When the reaction O-H* + MoO2Cl2 → O-MoO2Cl* + HCl at a full inhibitor layer of pinacolborane (bound by HBpin + H* → BC6H12O2* + H2; 2.8 per nm²) on a-SiO₂ (4.1 OH/nm²) (surface cell area 1.45 nm², p = 10 Pa) is calculated with transition-state theory on HSE06-D3(BJ)//r2SCAN+rVV10 (remark: not checked against measurements; one patch of a glass that a learned potential made; the reference layer relaxed to a lower form; the slab has a lower form; with estimated vibrations), the log₁₀ of the net reaction rate per surface site (s⁻¹) at 250 °C, side reactions ignored is -13.0, the log₁₀ of the net reaction rate per surface site (s⁻¹) at 400 °C, side reactions ignored is -10.2 and the log₁₀ of the net reaction rate per surface site (s⁻¹) at 550 °C, side reactions ignored is -8.3.
When the reaction N-H* + MoO2(acac)2 → N-MoO2(acac)* + Hacac (MoO2(acac)2 = bis(acetylacetonato)dioxomolybdenum) at a full inhibitor layer of acetic acid (bound by AcOH + NH2* → C2H3O2* + NH3; 4.3 per nm²) on NH₂/NH-terminated amorphous Si₃N₄ (4.3 NH₂/nm², 4.3 NH/nm²) (surface cell area 1.16 nm², p = 10 Pa) is calculated with transition-state theory on r2SCAN+rVV10 (remark: not checked against measurements; an unconfirmed saddle; its edge-sharing tetrahedra may be unusually reactive; one patch of a glass that a learned potential made; the slab has a lower form; with estimated vibrations), the log₁₀ of the net reaction rate per surface site (s⁻¹) at 150 °C, side reactions ignored is -14.9, the log₁₀ of the net reaction rate per surface site (s⁻¹) at 250 °C, side reactions ignored is -12.9 and the log₁₀ of the net reaction rate per surface site (s⁻¹) at 350 °C, side reactions ignored is -11.5.